## solid Y(C12H22NO2)3 (C12H22NO2 has SMILES CCC(C=C([O-])C(C)(C)C)=NCCOC), molecular crystal, space group P21/c, 4 formula units per primitive cell, hypothetical packing copied from the Er analogue
rev-vdW-DF2 results
remark: this method missed its lab check on differences between like compounds; this functional's sublimation energies depend on the pseudopotentials
sublimation energy excluding zero-point and thermal contributions: 191.6 kJ mol⁻¹
enthalpy of sublimation at 298 K, estimated as the static sublimation energy minus 2RT: 186.7 kJ mol⁻¹
negative of the intermolecular contribution to the lattice energy (−U_inter): 205.3 kJ mol⁻¹
molecular relaxation energy (gas-phase minimum minus isolated molecule at its crystal geometry): -13.7 kJ mol⁻¹

## loss of one Cl atom from adsorbed Ti(CH3)Cl3 to the N/Ti-terminated TiN(100) surface, leaving Ti(CH3)Cl2* and Cl*
RPBE//rev-vdW-DF2 results
Ea from the adsorbed reactant: 0.98 eV
transition-state energy referenced to the vapor-phase reactant: -0.64 eV

## substitutional P on the Si site with added H near the Si3N4/Si(001) interface, in the silicon, 1.2 Å away from interface 1
HSE06 results
remark: one site in one model
net spin moment of the cell at charge 0: 0.00 μ_B

## the reaction CH3OH* → CH3O* + H* on Al/Cu-terminated η2-CuAl(001) (axes b < c < a)
RPBE//rev-vdW-DF2 results
remark: not checked against measurements
surface reaction energy ΔE, each adsorbate in its own cell: -0.72 eV

## oxygen vacancy near the a-HfO2/a-SiO2 interface (model 2), 5.3 Å into the amorphous SiO2 from interface 1, total charge 0, reaction: Si-Si + a free H atom → Si• + H-Si, or a bridge of H
RPBE results
remark: one path at one site in one model; not checked against measurements
forward activation energy: 0.11 eV
reverse activation energy: 1.72 eV
energy change of the reaction (products minus reactants): -1.60 eV

## amorphous 2:1:1 indium-gallium-zinc oxide, In atom (bonded to 4 O; to 5 O without the defect; 2.68 Å from the defect) at an O vacancy (charge +2; the missing O was bonded to 2 In, 1 Ga and 1 Zn; nearest metals In at 2.1 Å, Ga at 2.4 Å, In at 2.7 Å, Zn at 2.7 Å and In at 3.5 Å)
r2SCAN results
remark: not checked against measurements; a learned potential made the glass; without the cell's charged background, about 0.2 eV higher per unit of positive charge; with the core hole its sign may differ
initial-state contribution to the In 1s binding energy shift from the average over In atoms in the defect-free film: 0.09 eV
initial-state chemical shift of the In 1s XPS binding energy from the same atom's defect-free value: 0.12 eV

## hexagonal La2O3 (P-3m1), Co_La defect, charge -2, spin 1, about C1 symmetry, nucleus: O with 1 Co at 2.29 Å and 5 La at 2.54 to 2.84 Å, 2.29 Å from the atom with the most spin
HSE06 results
¹⁷O A_iso: -12.4 MHz
¹⁷O dipolar hyperfine coupling T (A∥ = a_iso + 2T): -3.14 MHz
¹⁷O quadrupolar coupling constant CQ: -0.74 MHz
EFG asymmetry parameter η: 0.49
Voronoi spin population of the atom: 0.027 electrons
PAW-sphere s spin population of the atom: 0.003 electrons

## the reaction Ta(CH3)3Cl2* → Ta(CH3)3Cl* + Cl* on Si-terminated TaSi2(10-12) precovered with 3.9 N(CH3)2 per nm², 1.53 nm² cell
r2SCAN+rVV10//rev-vdW-DF2 results
remark: the same calculation in rev-vdW-DF2 missed its lab check on clean surfaces' barriers; it binds differently on the clean surface
change in apparent activation energy relative to the clean surface, both measured from the gas phase: 1.77 eV

## hydroxylated anatase TiO2(001), with 4.7 terminal OH per nm², Ga atom (in C2H6Ga; bonded to 2 C, and to 2 O of the surface) of the adsorbed product of the step O-H* + GaMe3 → O-GaMe2* + CH4, coverage 0.78 per nm²
PBEsol ΔSCF on r2SCAN+rVV10 geometries results
remark: its lab check passed, but had no case like this; the real surface's full reconstruction is left out; its calibration, in a metal, may not carry over; the product may have lower forms
Ga 2p3/2 BE (vs. E_vac of the adsorbate-free surface, one-point calibration to experiment): 1122.11 eV

## reaction Sc(N(CH3)2)3* + H* → Sc(N(CH3)2)2* + HN(CH3)2* on Sc/Si-terminated ScSi(010) (axes c < a < b)
harmonic transition-state theory on optB88-vdW//rev-vdW-DF2 results
remark: the same calculation in rev-vdW-DF2 missed its lab check on barriers; the saddle is only one stage's, and another may be higher; DFT didn't follow the whole path
base-10 logarithm of the per-site forward rate constant in s⁻¹ at 200 °C and unit coverages: -8.7
base-10 logarithm of the per-site forward rate constant in s⁻¹ at 300 °C and unit coverages: -5.0
base-10 logarithm of the per-site forward rate constant in s⁻¹ at 400 °C and unit coverages: -2.3
log10 of the reverse rate constant in s⁻¹ at 300 °C, per site at unit coverages: 7.3

## GaN, (P_N–Li_Ga) defect complex, charge +1, spin 1/2, about C1 symmetry, nucleus: Ga with 3 N at 1.88 to 1.90 Å, 2.94 Å from the atom with the most spin
DD-PBE0 on HSE06 geometries results
remark: this charge is never the stable one
⁶⁹Ga quadrupole coupling constant: 92.7 MHz
Voronoi spin population of the atom: 0.031 electrons

## amorphous 1:3:6 indium-gallium-zinc oxide, H atom (of a hydroxyl; nearest O at 0.981 and 1.69 Å; its O has Ga at 1.96 Å (which has 5 O), Zn at 2.11 Å (5 O)) at interstitial H (charge -1; as a hydroxyl; nearest metals Ga at 2.5 Å, Zn at 2.7 Å, Ga at 2.8 Å, Zn at 2.9 Å and In at 2.9 Å)
r2SCAN results
remark: such values missed their lab check, which had only other elements; a learned potential made the glass; metals trap two of the electrons, and in HSE06 such forms are almost never as stable as charge +1; includes a lasting rearrangement of the glass
C_Q(²H): 0.236 MHz
EFG asymmetry parameter η: 0.04